Computed values

Compound  System  Method  Remark  Segregation energy from a substitutional site in bulk Ir (negative if bound) (most stable site) [eV]
Mo at the Σ3 (112)[1-10] symmetric tilt grain boundary in fcc Ir  one solute atom per 0.72 nm²  GGA-PBEsol  the same calculation in r2SCAN missed its lab check  0.08
tantalum at the coincidence-lattice interface of iridium (111) with the aluminum-terminated (0001) face of α-phase Al2O3  0.77 nm² of interface per solute atom, surface cell ratio 3:1, relative rotation 30°, residual Al2O3 strain -1.1% / -1.1%  GGA-PBEsol  not checked against measurements; an idealized interface, with no sites tried inside the Al2O3; the cell's two interfaces act on each other across the thin layer  -0.49